At the DFT (PBEsol) level, the (11-20) facet of ordered Mg0.5Cd0.5S [R3m] (4.1 Å slab) shows a CBM depth below vacuum of 3.62 eV.

At the HSE06@PBE level, the (110) facet of B1 CsI (8.1 Å slab) shows a CBM depth below vacuum of 1.47 eV. Experiment gives CsI (Pm-3m) an electron affinity of 0.1 eV.

At the DFT (PBE) level, the (11-20) surface of TlBiS2 [R-3m] (8.3 Å film) shows a CBM depth below vacuum of 3.23 eV.

At the HSE06@PBE level, the (110) surface of SnSiO4 [I41/amd] (11.6 Å film) shows a CBM depth below vacuum of 5.86 eV.

According to PBE+D4, the (110) facet of GaP (3.8 Å slab) has a CBM depth below vacuum of 3.73 eV. As measured, it has an electron affinity of 3.45 eV (single crystal, (110) face, cleaved surface, approximate preliminary value, photoemission).

According to DFT (PBE), the (001) facet of cotunnite HfO2 (9.8 Å slab) has a CBM depth below vacuum of 3.86 eV. Experimentally, HfO2 (phase not stated) has an electron affinity of 2.5 eV.

According to DFT (PBEsol), the (11-20) facet of In3PAs2 [P3m1] (4.3 Å slab) has a CBM depth below vacuum of 3.64 eV.

At the RPBE level, the (110) facet of InSb (6.8 Å slab) shows a CBM depth below vacuum of 4.17 eV. In the lab, the (110) surface of InSb (F-43m) shows an electron affinity of 4.59 eV (single crystal, (110) face, photoelectric threshold minus gap).